MgCd2Zn4S7 (space group Cm), neutral S vacancy (site 6 of 7), 28-atom cell
functional: HSE06
mean radial shift ⟨Δr⟩ of the defect's first neighbours (negative if inward): -0.209 Å
maximum displacement of a host atom from its unrelaxed position: 0.582 Å

ZnSb₂Te (space group R3m, No. 160), neutral zinc on the tellurium site, simulation box of 28 atoms
functional: LDA
calculated gap between the highest occupied and lowest unoccupied levels: 0.000 eV

CuMn₅S₈ (space group F4̄3m, No. 216), neutral vacant sulfur site (next to 1 Cu and 3 Mn), simulation box of 28 atoms
functional: PBEsol+DMFT
maximum long-time d-shell magnetic moment in the paramagnetic phase: 3.637 μB
max. instantaneous d moment: 3.804 μB

FrRbK₂Br₂Cl₂ (space group P2/m, No. 10)
functional: PBEsol
bulk modulus: 15 GPa

NaGeP (space group P3m1), neutral Ge vacancy, 72-atom cell
functional: AM05
calculated largest eigenvalue gap in the neighborhood of the Fermi level: 0.560 eV
calculated gap between the highest occupied and lowest unoccupied levels: 0.000 eV

rock salt lead selenide, palladium-for-lead substitution, 1 of 16 replaced
functional: DSH
calculated gap between the highest occupied and lowest unoccupied levels: 0.087 eV
net μ_spin per cell: 2 μB
maximum local spin moment: 1.155 μB

GeSiO4 (space group Pc), (010) surface, 14.2 Å film
functional: HSE06@PBE
calculated band gap Eg: 4.95 eV

Cd₆SSe₂Te₃ (space group Pmm2, No. 25), neutral sulfur self-interstitial, simulation box of 24 atoms
functional: evGW@r2SCAN
calculated largest eigenvalue gap in the neighborhood of the Fermi level: 1.517 eV
calculated gap between the highest occupied and lowest unoccupied levels: 1.517 eV

Sn₄Ge₆SiC (space group Cm, No. 8)
functional: optB86b-vdW
calculated band gap Eg: 0.00 eV

Fe₃Al₅ (space group P4/mmm, No. 123)
functional: PBEsol
elastic constant C33: 219.9 GPa
elastic constant C44: 148.8 GPa
ν_VRH: 0.227
longitudinal wave velocity of the polycrystalline aggregate: 7.727 km/s
aggregate shear-wave velocity VS: 4.590 km/s
θD^el: 656.8 K

(010)-oriented Nb₂TiC₃ surface (space group C2/m, No. 12), 4.7 Å slab
functional: r2SCAN
surface energy σ: 3.54 J m-2

YB (space group Cmcm, No. 63), neutral vacant boron site, simulation box of 36 atoms
functional: r2SCAN
mean density of states in a window of roughly ±0.4 eV centred on EF: 0.621 states/eV per atom

2H-copper aluminum oxide (space group P6₃/mmc, No. 194), antimony-for-copper substitution, 1 of 8 replaced
functional: WC
remark: doubtful
net μ_spin per cell: 0.000 μB

(100)-oriented SrScP surface (space group P4/nmm, No. 129), 10.4 Å slab
functional: MS1
remark: doubtful: it includes the strain energy of another functional's geometry
surface energy σ: 0.77 J m-2

γ-tellurium dioxide (space group P2₁2₁2₁, No. 19), hydrogen-for-oxygen substitution (next to 1 Te), 1 of 16 replaced
functional: PBEsol
net μ_spin per cell: 0.999 μB
maximum local spin moment: 0.238 μB

Ni2AuIn4 (space group R-3m)
functional: r2SCAN
mean density of states in a window of roughly ±0.2 eV centred on EF: 0.452 states/eV per atom